[r2SCAN] Ga2O3 in the amorphous phase, 14 O atoms (those within 4 Å of the defect) at interstitial H (charge -1; as H on metal; nearest metals Ga at 1.6 Å, Ga at 2.0 Å, Ga at 2.7 Å, Ga at 2.9 Å and Ga at 2.9 Å) (remark: not checked against measurements; a learned potential made the glass; usually not the lowest form at this charge; without the cell's charged background, about 0.2 eV higher per unit of positive charge): initial-state contribution to the mean oxygen 1s binding-energy shift from the same atoms in the absence of the defect = -0.23 eV
[ωB97M-V/SMD//B3LYP-D4] TS2 (Si–N hydrolysis assisted by NH3, Si nitride model cluster Si(NHSiH3)2(NH2)-NH2, aqueous phase), 3 further explicit waters, etchant at 1 mol/L, associative path; at this point: 2 H transfers: Si(central)–N(leaving) Wiberg index = 0.54, IAO charge on the central Si atom = 1.70 e, IAO charge q(N) of the leaving atom = -0.91 e
[ωB97M-V/SMD//B3LYP-D4] initial intermediate formed as H3PO4 with H3O⁺ breaks the Si-N bond of the silicon nitride model cluster Si(OH)F2-NHSiH3 in aqueous solution, 3 further explicit waters, etchant at 1 mol/L, its parts already together, associative path; at this point: adduct: Si(central)–N(leaving) Wiberg index = 0.75, IAO charge on the central Si atom = 1.93 e, IAO charge q(N) of the leaving atom = -1.18 e
[PBEsol ΔSCF on r2SCAN+rVV10 geometries] hydroxylated α-Al2O3(0001), with 15.3 bridging OH per nm², C atom (in a molecule with no bond to the surface; bonded to 3 C and Ru; one of 2 alike) of intact adsorbed tricarbonyl(2,3-dimethylbutadiene)ruthenium, coverage 0.73 per nm² (remark: its lab check passed, but had no case like this): binding energy E_b of the carbon 1s level with respect to the vacuum level of the surface without adsorbates (calibrated to one measured line) = 289.78 eV
[transition-state theory on RPBE] Zr/Ni(100), single adatom at a close-packed step (remark: the same calculation in r2SCAN+rVV10 missed its lab check on barriers; the adatom is metastable, as it's lower once it enters or rearranges the surface): intralayer hop rate per path on the terrace, 25 °C = 210 s⁻¹, intralayer hop rate per path on the terrace, 100 °C = 22000 s⁻¹, intralayer hop rate per path on the terrace, 250 °C = 4.2e+06 s⁻¹, intralayer hop rate per path on the terrace, 400 °C = 7.9e+07 s⁻¹
[binary-encounter-Bethe (BEB) theory on G0W0 levels//ωB97X-D3(BJ)] gaseous SnCl4, name: tin tetrachloride (remark: not checked against measurements): total EI cross section (15 eV) = 1.80 Å², total EI cross section (20 eV) = 6.02 Å², total EI cross section (30 eV) = 11.5 Å², total EI cross section (50 eV) = 15.7 Å², total EI cross section (70 eV) = 16.3 Å², total EI cross section (100 eV) = 15.6 Å²
[HSE06] H interstitial near SiO2/Si(001) with 1.5% biaxial tension, on the a-SiO2 side, 1.2 Å from interface 1, bonds: 1 Si at charge +1, 1 H at charge -1 (remark: one site in one model; its rebonding leaves an atom further out short of a bond; the H stays a proton, with its electrons on the stack's own atoms; this method missed its lab check): 29Si isotropic hyperfine interaction at the main spin-bearing atom, charge state 0 = -180.4 MHz
[r2SCAN] one additional F atom incorporated in an amorphous Ru37Ta37N26 matrix, arithmetic mean over the sampled cells, lowest-energy position (remark: a most stable site has a host atom moved to another place, and a lower one may have been missed; a learned potential made the glass): r_min from F to the host = 2.16 angstrom, fluorine coordination number = 4
[r2SCAN+rVV10] Fe_6 cluster adsorbed on Ir(111), lowest-energy isomer identified, without surface reaction (remark: this method missed its lab check; the program warned about an electronic state; its magnetic state differs between methods): binding energy per atom relative to isolated adatoms (positive = bound) = 0.14 eV, reaction energy for cluster(N) → cluster(N−1) + isolated adatom, all adsorbed = 0.20 eV, energy per metal atom referenced to the bulk phase of the metal = 0.23 eV, energy released per atom on forming the adsorbed cluster from free gas-phase atoms (positive if exothermic) = 4.65 eV, energy to split into supported clusters of 4 and 2 atoms = 0.42 eV, energy to split into supported clusters of 3 and 3 atoms = 0.44 eV
[r2SCAN] P63mc ZnO containing 1.2×10²¹ cm⁻³ of Re_Zn substitutional defects (2.78% of Zn sites), periodic neutral dopants, r2SCAN lattice of the undoped material, dopant site symmetry 1, SOC not included (remark: not checked against measurements; another form is close in energy, and other methods may prefer it): calculated mean position of the second-lowest majority-spin-channel impurity band within the gap with respect to the valence-band top = 0.92 eV, calculated bottom of the second-lowest majority-spin impurity band in the gap above the valence band edge = 0.60 eV, calculated top of the second-lowest majority-spin impurity band in the gap above the valence band edge = 0.99 eV, occupation of the second majority-spin in-gap impurity band counted up from the lowest = 100 %, Re weight of the second-lowest majority-spin in-gap impurity band = 35 %, contribution of the neighbors of Re to the second-lowest majority-spin impurity band in the gap = 21 %
[BEEF-vdW on rev-vdW-DF2 geometries] bare Ag(111) substrate, ordered monolayer of the phosphonic acid C12H11O3P (R-PO(OH)2 → RPO3H* + ½ H2, R = biphenyl-4-yl), coverage 4.63 molecules nm⁻², 2 per surface cell (remark: this kind of calculation missed its lab check; such changes were mostly too negative): overlayer-induced change in work function ΔW = -0.69 eV
[harmonic transition-state theory on rev-vdW-DF2] CoH(PF3)4* → Co(PF3)4* + H* on I-precovered Co/Si-terminated CoSi(100) (3.8 I/nm²), slab cell with a surface area of 1.56 nm² (remark: this method missed its lab check on clean surfaces' barriers; the search may have missed a lower arrangement of the layer; any barrier to entering the layer is left out; may be too fast, as any rise to the separated fragments isn't counted): log10 of the reactive sticking probability at 300 °C, assuming no blocking by the layer = -5.9
[HISS] wurtzite AlN, Au_Al center, spin state with total moment 1 μB for defect charge -1 and 0 μB for defect charge -2 (remark: the carrier changes its orbital on the way; from an extrapolated curve; such barriers missed their lab check, and real ones can be far lower): height of the crossing point above the initial-state minimum in the configuration coordinate diagram, hole capture at q = -2 = 1.79 eV
[PBEsol + non-self-consistent spin-orbit coupling on rescaled r2SCAN geometries] WSi2 [I4/mmm, No. 139], free-standing (110) nanofilm (thickness 4.09 nm), 18-monolayer film, J ∥ [1-10], 300 K (remark: not checked against measurements): ballistic conductance per width G/W at -0.2 eV relative to the Fermi level = 11.7 G₀/nm, ballistic conductance per width G/W at -0.1 eV relative to the Fermi level = 10.6 G₀/nm, ballistic conductance per width G/W at +0.1 eV relative to the Fermi level = 12.4 G₀/nm, ballistic conductance per width G/W at +0.2 eV relative to the Fermi level = 12.1 G₀/nm
[rev-vdW-DF2] C diffusion along the coherent interface of Cu(111) with two sheets of h-BN, 1:1 surface unit cells, twist angle 0°, in-plane strain in BN of 0.7% and 0.7% (remark: the same calculation in r2SCAN missed its lab check; an idealized interface): interstitial C migration energy along [-101] = 0.33 eV, interstitial C migration energy along [1-21] = 0.33 eV
[r2SCAN+rVV10] EtOH adsorbed on Si(111), with one F on each top Si atom, coverage 0.87 per nm², intact (remark: an idealized termination; some Bader basins are ill defined): Bader net charge on the adsorbed molecule or its fragments = 0.04 e
[PBE0-D3(BJ)//ωB97X-D3(BJ)] the gas-phase protolysis GeH(OH)3 + H2O → Ge(OH)4 + H2: H(products) − H(reactants) at 298 K = -31.4 kJ/mol
[r2SCAN-D4//ωB97X-D3(BJ)] gas-phase dissociative electron attachment e⁻ + LaCl2(NEt2) → LaCl(NEt2)⁻ (rearranged) + Cl (remark: not checked against measurements): thermochemical threshold at 0 K = 4.48 eV
[HISS] anatase TiO2, vanadium at the Ti position, spin state with total moment 1 μB for defect charge +2 and 0 μB for defect charge +1 (remark: the same atoms are lower as another defect; such values missed their lab check): lattice relaxation energy in charge state +2, starting from the relaxed structure of charge state +1 = 1.51 eV, mean number of phonons emitted (Huang–Rhys factor) on relaxing in charge state +2 from the charge +1 geometry = 35, 1D effective phonon energy ħΩ, charge +2, +2/+1 CCD = 39 meV, lattice relaxation energy in charge state +1, starting from the relaxed structure of charge state +2 = 1.64 eV, mean number of phonons emitted (Huang–Rhys factor) on relaxing in charge state +1 from the charge +2 geometry = 33, 1D effective phonon energy ħΩ, charge +1, +2/+1 CCD = 45 meV
[r2SCAN ΔSCF] monoclinic HfO2 [P21/c], Nb on Hf's site next to Si on Hf's site, charge +1, atom: Nb with 7 O at 1.94 to 2.25 Å, part of the defect (remark: such values missed their lab check, which had only other elements): ΔE_B(Nb 3d) relative to Nb_Hf (q = +1) = -0.35 eV, initial-state component of the Nb 3d XPS chemical shift, referenced to niobium substituting for hafnium in the +1 charge state = -0.38 eV, core-hole screening contribution to the Nb 3d binding-energy shift with respect to substitutional Nb_Hf with charge +1 = 0.03 eV
[r2SCAN molecular dynamics] amorphous SiO2 with 2.1 OSiMe3 and 2.1 OH per nm², recoil ejection of H from the surface, kick along the outward normal to the H atom, which has 1 H-O bond to the surface and lies 3.80 Å below the highest atom, 1.45 nm² cell at 0 K, one trajectory after a recoil of 8.55 eV (remark: a learned potential made the glass): local magnetic moment in the atomic spheres of the H at 1.36 fs = 0.00 μ_B, local magnetic moment in the atomic spheres of the H at 2.89 fs = 0.00 μ_B, local magnetic moment in the atomic spheres of the H at 4.75 fs = 0.00 μ_B, local magnetic moment in the atomic spheres of the H at 6.94 fs = 0.20 μ_B, local magnetic moment in the atomic spheres of the H at 9.31 fs = 0.18 μ_B, local magnetic moment in the atomic spheres of the H at 12.18 fs = 0.16 μ_B
[r2SCAN + Landauer transport] W at the Σ7 (321) symmetric tilt boundary with a [-111] tilt axis in fcc copper, substituted for Cu, areal solute concentration 4.18 atoms/nm² (remark: this method missed its lab check on pure metals' clean boundaries; may not be converged): increase in resistance-area product over the clean boundary = 0.777 fΩ m², AR = 0.933 fΩ m², R̄ = 51.7 %, area-normalized Landauer conductance = 0.5536 ×10¹⁵ S/m²
[ωB97X-D3(BJ)] gaseous Nb(PH2)Cl4: magnitude of the dipole moment = 0.96 D
[HSE06 ΔSCF on r2SCAN+rVV10 geometries] clean (0001) surface of β-Si3N4, C atom (in C12H9Co2O6; bonded to C and 2 Co, and to Si of the surface) of reacted dicobalt hexacarbonyl tert-butylacetylene (split into C12H9Co2O6 (on N and Si) and H (on N)), areal coverage of 0.67 per square nanometer (remark: its lab check passed, but had no case like this; the surface is metastable, as it has a lower form; other products may be lower): binding energy E_b of the carbon 1s level with respect to the vacuum level of the surface without adsorbates (calibrated to one measured line) = 288.85 eV